ordered Cd0.5Zn0.5Ga3 in No. 123 was studied in DFT (PBEsol), where its density of states within about 0.2 eV of the Fermi level equals 0.364 states/eV per atom.